- BeSnF4 [P21/m]: r2SCAN+rVV10 V/N 13.8 A^3/atom
- Zn0.5Mg0.5TiO3 [R-3], random alloy: r2SCAN meta-GGA heat of mixing -1.0 meV/atom, regular-solution interaction parameter -0.020 eV per shared site, D_calc 4.55 g/cm³, (V − V_Vegard)/V_Vegard 0.0 %
- orthorhombic TiCoSi [Pnma], dilute-limit S incorporation: r2SCAN meta-GGA (remark: it replaces Si) solution energy at the solubility limit 0.91 eV, solute relaxation volume -3.7 Å³ per solute atom
- type-II clathrate Ge [Fd-3m], Ge vacancy, Wyckoff site 8a, (x, y, z) = (0.12, 0.12, 0.12), atomic chemical potentials minimizing the defect formation energy: r2SCAN with HSE06 band edges (remark: In silicon so small a cell misses the pairing of the vacancy's bonds, so +1 comes out stable, which it isn't, and in r2SCAN the levels were 0.4 eV off) defect formation energy of the +2 charge state for E_F at the valence band edge 2.40 eV, defect formation energy of the +1 charge state for E_F at the valence band edge 2.81 eV, defect formation energy of the 0 charge state for E_F at the valence band edge 3.30 eV, defect formation energy of the -1 charge state for E_F at the valence band edge 4.61 eV, defect formation energy of the -2 charge state for E_F at the valence band edge 6.13 eV